gas-phase reaction BF2(OH) → BF(OH) + F
functional: a collision-limit estimate on ωB97M-V//PBE0-D3(BJ)
remark: not checked against measurements
log10 of an upper bound on the high-pressure rate constant in s⁻¹ (200 °C): -60.7
log10 of an upper bound on the high-pressure rate constant in s⁻¹ (300 °C): -47.1
log10 of an upper bound on the high-pressure rate constant in s⁻¹ (400 °C): -37.5

gas-phase reaction CoCp(C2H4)2 → Co(C2H4)2 + Cp
functional: a collision-limit estimate on ωB97M-V//PBE0-D3(BJ)
remark: not checked against measurements; unsure, as CCSD(T) disagrees; spin-contaminated
log10 of an upper bound on the high-pressure rate constant in s⁻¹ (200 °C): -9.4
log10 of an upper bound on the high-pressure rate constant in s⁻¹ (300 °C): -4.2
log10 of an upper bound on the high-pressure rate constant in s⁻¹ (400 °C): -0.5

gas-phase reaction Ni(CO)3(SMe2) → Ni(CO)3 + Me2S
functional: a collision-limit estimate on CCSD(T)//PBE0-D3(BJ)
remark: not checked against measurements
log10 of an upper bound on the high-pressure rate constant in s⁻¹ (200 °C): 7.7
log10 of an upper bound on the high-pressure rate constant in s⁻¹ (300 °C): 9.5
log10 of an upper bound on the high-pressure rate constant in s⁻¹ (400 °C): 10.8

gas-phase reaction Si(hmds)(OMe)3 → Si(OMe)3 + hmds, hmds: bis(trimethylsilyl)amido
functional: a collision-limit estimate on CCSD(T)//PBE0-D3(BJ)
remark: not checked against measurements
log10 of an upper bound on the high-pressure rate constant in s⁻¹ (200 °C): -34.5
log10 of an upper bound on the high-pressure rate constant in s⁻¹ (300 °C): -24.7
log10 of an upper bound on the high-pressure rate constant in s⁻¹ (400 °C): -17.8

gas-phase reaction YCp3(OH2) → YCp3 + H2O
functional: a collision-limit estimate on r2SCAN-D4//PBE0-D3(BJ)
remark: not checked against measurements
log10 of an upper bound on the high-pressure rate constant in s⁻¹ (200 °C): 10.2
log10 of an upper bound on the high-pressure rate constant in s⁻¹ (300 °C): 11.2
log10 of an upper bound on the high-pressure rate constant in s⁻¹ (400 °C): 11.8

gas-phase reaction GeH2(NMe3) → GeH2 + NMe3
functional: a collision-limit estimate on r2SCAN-D4//PBE0-D3(BJ)
remark: not checked against measurements
log10 of an upper bound on the high-pressure rate constant in s⁻¹ (200 °C): 3.7
log10 of an upper bound on the high-pressure rate constant in s⁻¹ (300 °C): 6.0
log10 of an upper bound on the high-pressure rate constant in s⁻¹ (400 °C): 7.7

gas-phase reaction MoCl(OH)4 → Mo(OH)4 + Cl
functional: a collision-limit estimate on ωB97M-V//PBE0-D3(BJ)
remark: not checked against measurements
log10 of an upper bound on the high-pressure rate constant in s⁻¹ (200 °C): -16.6
log10 of an upper bound on the high-pressure rate constant in s⁻¹ (300 °C): -10.6
log10 of an upper bound on the high-pressure rate constant in s⁻¹ (400 °C): -6.5

gas-phase reaction Pb(NEtMe)2 → Pb(NEtMe) + NEtMe
functional: a collision-limit estimate on ωB97M(2)//PBE0-D3(BJ)
remark: not checked against measurements
log10 of an upper bound on the high-pressure rate constant in s⁻¹ (200 °C): -1.7
log10 of an upper bound on the high-pressure rate constant in s⁻¹ (300 °C): 2.1
log10 of an upper bound on the high-pressure rate constant in s⁻¹ (400 °C): 4.8

gas-phase reaction [Ag(OMe)]2 → 2 Ag(OMe)
functional: a collision-limit estimate on PBE0-D3(BJ)
remark: not checked against measurements
log10 of an upper bound on the high-pressure rate constant in s⁻¹ (200 °C): 0.2
log10 of an upper bound on the high-pressure rate constant in s⁻¹ (300 °C): 3.3
log10 of an upper bound on the high-pressure rate constant in s⁻¹ (400 °C): 5.5

gas-phase reaction PCl2(NiPr2) → PCl2 + NiPr2
functional: a collision-limit estimate on r2SCAN-D4//PBE0-D3(BJ)
remark: not checked against measurements
log10 of an upper bound on the high-pressure rate constant in s⁻¹ (200 °C): -9.4
log10 of an upper bound on the high-pressure rate constant in s⁻¹ (300 °C): -4.2
log10 of an upper bound on the high-pressure rate constant in s⁻¹ (400 °C): -0.6

gas-phase reaction P(OMe)3 → P(OMe)2 + OMe
functional: a collision-limit estimate on CCSD(T)//PBE0-D3(BJ)
remark: not checked against measurements
log10 of an upper bound on the high-pressure rate constant in s⁻¹ (200 °C): -23.9
log10 of an upper bound on the high-pressure rate constant in s⁻¹ (300 °C): -16.4
log10 of an upper bound on the high-pressure rate constant in s⁻¹ (400 °C): -11.1

gas-phase reaction Ca(Me-amd)2 → Ca(Me-amd) + Me-amd, Me-amd: N,N'-dimethylacetamidinato
functional: a collision-limit estimate on ωB97M(2)//PBE0-D3(BJ)
remark: not checked against measurements
log10 of an upper bound on the high-pressure rate constant in s⁻¹ (200 °C): -26.1
log10 of an upper bound on the high-pressure rate constant in s⁻¹ (300 °C): -18.0
log10 of an upper bound on the high-pressure rate constant in s⁻¹ (400 °C): -12.3